Simulation summary

formula & symmetry & method & formation energy from the elements [eV per atom] \\
\hline
SrMg2O3 & Immm & PBEsol & -2.71 \\
BaPd₂Si & R3̄m, No. 166 & r2SCAN & -0.72 \\